When molybdenum monoxide (MoO) (I4_1/amd) is calculated with r2SCAN meta-GGA, the formation energy per atom is -1.5 eV atom⁻¹.
We ran r2SCAN meta-GGA on intermetallic Mn3InAl5 (P4/nmm) and found that its formation energy per atom is -0.2 eV atom⁻¹.
When intermetallic Lu2MoFe3 (R-3m) is calculated with r2SCAN meta-GGA, the formation energy per atom is 0.0 eV atom⁻¹.
We ran r2SCAN meta-GGA on N4Si2Zr (Cc) and found that its formation energy per atom is -1.3 eV atom⁻¹.
We ran rev-vdW-DF2 on SnSiS3 (P21/m) and found that its formation energy per atom is -0.6 eV atom⁻¹.
When the rubidium titanium cadmium arsenide RbTiCdAs2 (Cmmm) (no spin) is calculated with r2SCAN meta-GGA, the formation energy per atom is -0.7 eV atom⁻¹.
When intermetallic Sc2Mg3Co3 (R-3m) is calculated with r2SCAN meta-GGA, the formation energy per atom is 0.0 eV atom⁻¹.
We ran r2SCAN meta-GGA on intermetallic NbIn5Al (P2/m) and found that its formation energy per atom is -0.1 eV atom⁻¹.
We ran r2SCAN meta-GGA on LiFeSiO4 (C2221) and found that its formation energy per atom is -2.4 eV atom⁻¹.
When the strontium calcium manganese oxide Sr3Ca5Mn8O24 (Pmc2_1) is calculated with r2SCAN meta-GGA, the formation energy per atom is -2.6 eV atom⁻¹.
When intermetallic ZrNiPt (Pnma) is calculated with r2SCAN meta-GGA, the formation energy per atom is -0.8 eV atom⁻¹.
We ran r2SCAN meta-GGA on intermetallic VCu2Zn (P4/mmm) and found that its formation energy per atom is -0.1 eV atom⁻¹.
When intermetallic Co3NiSn2 (P4/mmm) is calculated with r2SCAN meta-GGA, the formation energy per atom is 0.3 eV atom⁻¹.
We ran r2SCAN+rVV10 on TiCoZnSb2 (Pm) and found that its formation energy per atom is -0.4 eV atom⁻¹.
When GeO2Ti2 (P1) is calculated with r2SCAN meta-GGA, the formation energy per atom is -2.2 eV atom⁻¹.
When Sc3Pt4In (Pmma) is calculated with r2SCAN meta-GGA, the formation energy per atom is -1.2 eV atom⁻¹.